GaN (gallium(III) nitride), (Vac_Ga–F_N) defect complex, charge 0, spin 1/2, about C1 symmetry, nucleus: Ga with 4 N at 1.92 to 1.95 Å, 1.92 Å from the atom with the most spin by r2SCAN on HSE06 geometries (remark: the isotropic part lacks core polarization; in a test radical the isotropic part was over 25% off the all-electron value) => ⁶⁹Ga isotropic hyperfine coupling -107 MHz, dipolar hyperfine coupling T(⁶⁹Ga) (A∥ = A_iso + 2T) 0.97 MHz
GaP (gallium(III) phosphide), Ga_i defect, charge 0, spin 1/2, about Cs symmetry, nucleus: Ga with 3 P at 2.38 to 2.62 Å and 4 Ga at 2.67 to 2.76 Å, part of the defect, 2.67 Å from the atom with the most spin by r2SCAN on HSE06 geometries (remark: this charge is never the stable one; the state is in doubt; the isotropic part lacks core polarization; in a test radical the isotropic part was over 25% off the all-electron value) => ⁶⁹Ga isotropic hyperfine coupling 29.1 MHz, dipolar hyperfine coupling T(⁶⁹Ga) (A∥ = A_iso + 2T) 17.3 MHz
InGaZnO4 (P2/m), Ga on Zn's site next to N on O's site, Ga and Zn ordered in rows, charge +1, spin 1/2, on the O site with 2 Ga and 2 Zn at a mean 2.03 Å, about Cs symmetry, nucleus: Ga with 4 O at 1.87 to 2.17 Å and 1 N at 1.96 Å, 1.96 Å from the atom with the most spin, mean of 2 alike by DD-PBE0 on HSE06 geometries (remark: the isotropic part lacks core polarization) => ⁶⁹Ga isotropic hyperfine coupling -106 MHz, dipolar hyperfine coupling T(⁶⁹Ga) (A∥ = A_iso + 2T) -1.49 MHz
beta-Ga2O3 (C2/m), interstitial C, charge +3, spin 1/2, about Cs symmetry, nucleus: Ga with 6 O at 1.91 to 2.11 Å, 4.84 Å from the atom with the most spin, mean of 2 alike by DD-PBE0 on HSE06 geometries (remark: this charge is never the stable one; the isotropic part lacks core polarization) => ⁶⁹Ga isotropic hyperfine coupling 14.8 MHz, dipolar hyperfine coupling T(⁶⁹Ga) (A∥ = A_iso + 2T) 0.73 MHz
GaAs (gallium(III) arsenide), F_As defect, charge +1, spin 1/2, about Cs symmetry, nucleus: Ga with 4 As at 2.45 to 2.46 Å, 4.04 Å from the atom with the most spin, mean of 2 alike by HSE06 hybrid DFT (remark: this charge is never the stable one; the isotropic part lacks core polarization) => ⁶⁹Ga isotropic hyperfine coupling 97.1 MHz, dipolar hyperfine coupling T(⁶⁹Ga) (A∥ = A_iso + 2T) 5.69 MHz